Simulation summary

At the HSE06 level, CsRb3Br4F4 (space group Amm2) shows an average distance from Cs to its 5 nearest neighbors of 2.965 Å.
According to r²SCAN, CsRb3Li4Si2O8 (space group #1) has an average distance from Cs to its 5 nearest neighbors of 3.056 Å.